{"compound": "rearranged form of amorphous SiO2 with F", "system": "one impact of a neutral 35 eV Ar atom, incident along the normal, on a line that passes 0.56 Å from F 1.4 Å below the top and 0.92 Å from Si 2.3 Å below the top, slab at 0 K", "method": "r²SCAN molecular dynamics", "remark": "not checked against measurements; one trajectory, not a mean; a learned potential made the glass", "θf (scattered Ar, from normal) [°]": 21, "deflection angle of the reflected Ar from its incoming direction [°]": 159}